Computed values

| compound | space group | system | method | remark | result |
|---|---|---|---|---|---|
| Co2ZnSn | Fm-3m | - | PBEsol | - | mean atomic volume 13 Å3/atom |
| MgAl2B6 | P6/mmm | - | HSE06 | - | N(E) within ~0.2 eV of EF 0.076 states/eV per atom |
| Ca2MnO3 | Immm | - | PBEsol | - | N(E) within ~0.2 eV of EF 0.142 states/eV per atom; spin polarization near the Fermi level -25.94 %; max. atomic spin moment ms 2.607 μ_B |
| RbMoTeO6 | P312 | uniaxially strained by -1% along [0001] | PBEsol+DMFT | - | largest paramagnetic-state d-shell local moment at long times 0.375 μ_B; maximum instantaneous local moment of a d shell 1.594 μ_B; m*/m_band 1.591 |
| Ga3Bi3Te4Se2 | P-1 | - | N12 | - | mean atomic volume 29 Å3/atom |
| Mg5Pt3 | Cmmm | - | rev-vdW-DF2 | doubtful: it includes the strain energy of another functional's geometry | formation energy -0.7 eV per atom |
| SrClBr | P4/nmm | - | PBEsol | - | mean atomic volume 30 Å3/atom |
| ordered Sr0.5Ca0.5Cd | Amm2 | - | LDA | doubtful: it relaxed to a cell whose proportions differ from the given one's by over 8% | computed E_gap 0.0 eV |
| montroydite (HgO) | Pnma | - | r²SCAN+D3(BJ) | - | lowest zone-center optical phonon frequency (negative if imaginary) 37.32 cm^-1 |
| Ca2AuPd | Fm-3m | - | TPSS | doubtful | mean magnitude of the group velocity on the Fermi surface 7.073 10⁵ m/s |
| Ni2P | P-62m | - | r2SCAN | - | N(E) within ~0.2 eV of EF 0.577 states/eV per atom |
| SrCa2NAs | P4/mmm | - | PBEsol | without LO-TO splitting | maximum zone-center phonon frequency (no LO-TO splitting) 336 cm^-1 |